Within r²SCAN, Sc4Co3Ga16 [P4/mmm] is found to have a reflectance (λ = 450 nm) of 55 %, a reflectance (λ = 550 nm) of 58 %, a reflectance (λ = 633 nm) of 57 % and a reflectance (λ = 650 nm) of 57 %.
Within r²SCAN, LaSrB₁₂ [P4/mmm] is found to have an average Bader charge of Sr of 1.51 e, an average Bader charge of La of 1.80 e and an average Bader charge of B of -0.28 e.
Tl₃RbBr₆ [P2₁/c] was studied in r2SCAN+rVV10, where its electron density-of-states effective mass equals 6.4 m_0, its NC (300 K) equals 4e+20 per cm³, its ΔE to next CB equals 0.00 eV, its hole effective mass mp* equals 2.5 m_0, its valence band DOS mass equals 4.2 m_0 and its effective DOS Nv (T = 300 K) equals 2.2e+20 per cm³.
Within r²SCAN, MgPd2Sn [P4/mmm] is found to have a stiffness coefficient c11 of 189 GPa, a stiffness coefficient c12 of 69.7 GPa, a stiffness coefficient c13 of 112 GPa, a stiffness coefficient c33 of 147 GPa, a stiffness coefficient c44 of 58.4 GPa and a stiffness coefficient c66 of 28.0 GPa.
CaSb₃ [P1̄] was studied in r2SCAN+rVV10, where its Sb–Sb nearest-neighbor distance equals 2.83 angstrom and its distance between the nearest calcium and antimony atoms equals 3.26 angstrom.
CoFe₅V₆ [Immm] was studied in r²SCAN, where its bulk elastic modulus equals 129 GPa.
Mn₂Cs₃Cl₂F₅ [I4/mmm] was studied in r2SCAN+U, where its mean Cs Bader volume equals 31.9 Å3, its mean Mn Bader volume equals 11.0 Å3, its mean Cl Bader volume equals 31.5 Å3 and its mean F Bader volume equals 15.0 Å3.
RhBa₃LiO₆ [C2/c] was studied in r²SCAN, where its barium 5p occupation number per atom equals 5.8, its occupied Ba 5p band center relative to the valence band maximum equals -11.38 eV, its rhodium 4d occupation number per atom equals 6.7, its occupied Rh 4d band center relative to the valence band maximum equals -4.17 eV, its oxygen 2p occupation number per atom equals 5.2 and its occupied O 2p band center relative to the valence band maximum equals -2.38 eV.
Within r2SCAN+rVV10, ThRbTe₂Br [P2₁/m] is found to have a theoretical band-gap energy of 1.87 eV.
GeV₂Br₆ [C2/m] was studied in HSE06, where its maximum absolute local magnetic moment on V (atomic-sphere integration) equals 2.59 μB.
Within r2SCAN shifted to the HSE06 gap+SOC, SnPbRb₂Br₆ [P2₁/c] is found to have a theoretical offset of the absorption onset above the band gap of 0.19 eV, a direct absorption edge (α = 10 μm⁻¹) of 2.68 eV, an optical absorption coefficient for vertical transitions at a wavelength of 589 nm of 3.6 per μm and a η_max of an ideal 0.5 μm thick solar cell (direct transitions only) of 25.8 %.
Within r2SCAN+rVV10 shifted to the HSE06 gap, SrRbAsCl₆ [P312] is found to have a direct absorption edge (α = 1 μm⁻¹) of 4.56 eV, a theoretical offset of the absorption onset above the band gap of 0.06 eV, a direct absorption edge (α = 10 μm⁻¹) of 4.61 eV, an optical absorption coefficient for vertical transitions at a wavelength of 589 nm of 0.00 per μm and a η_max of an ideal 0.5 μm thick solar cell (direct transitions only) of 0.0 %.
Within r²SCAN, IrNdSi₃ [I4mm] is found to have a stiffness coefficient c11 of 227 GPa, a stiffness coefficient c12 of 75.9 GPa, a stiffness coefficient c13 of 90.7 GPa, a stiffness coefficient c33 of 246 GPa, a stiffness coefficient c44 of 70.6 GPa and a stiffness coefficient c66 of 62.0 GPa.
Within r2SCAN+SOC, CaLiNaBr₄ [Imma] is found to have a r2SCAN Eg w/ SOC of 5.13 eV.
HgCu₂Ba₄Tl₂O₁₀ [I4/mmm] was studied in r²SCAN, where its B/G equals 2.49, its P-wave velocity VP equals 3.96 km s⁻¹, its shear wave velocity equals 2.03 km s⁻¹, its average sound velocity equals 2.27 km s⁻¹, its T_Debye equals 263 K and its κ_min equals 0.68 W m⁻¹ K⁻¹.
Within r²SCAN, Pt₃Sr₂O₉ [I23] is found to have a Drude plasma energy ħΩ_p of 0.46 eV, an rms band velocity at the Fermi level of 0.54 ×10⁵ m/s, a bulk resistivity × electron mean free path of 148 ×10⁻¹⁶ Ω m² and a transport spin polarization of -99 %.